Formula	Symmetry	Theory	Net moment [μB/atom]
AgGa3As2Se2	P-4m2	HSE	0.00